Simulation summary

According to r2SCAN, La2SnTe2 (P4/nmm) has a formation energy of -1.52 eV/atom.
At the r²SCAN+rVV10 level, In2LiK5NHS5 (P-1) shows a formation energy of -1.06 eV/atom.
According to PBEsol, Mg3Sb2 (P31m) has a formation energy of -0.25 eV/atom. Experimentally, Mg3Sb2 (P-3m1) has a formation enthalpy of -68.1 kcal/mol.
According to PBEsol, Cd7Cu4Na (P4/mbm) has a formation energy of 0.05 eV/atom.
At the r²SCAN+rVV10 level, W3TeS5 (Cm) shows a formation energy of -0.76 eV/atom.
At the r2SCAN level, Sn5O25As6 (R-3) shows a formation energy of -1.46 eV/atom.
At the r2SCAN level, Sn3V4Ta3C5 (R3m) shows a formation energy of -0.43 eV/atom.
According to r²SCAN+D4, ZrGeSi2Te6 (R3) has a formation energy of -0.38 eV/atom.
At the r2SCAN level, Nb2SnInS4 (P3m1) shows a formation energy of -0.94 eV/atom.
According to r2SCAN, ZnSi7P2 (I-4m2) has a formation energy of -0.13 eV/atom.
At the r2SCAN level, ZrBaNaSbO6 (P4/nmm) shows a formation energy of -2.69 eV/atom.
According to r2SCAN, BaRu2B2 (I4/mmm) has a formation energy of -0.36 eV/atom.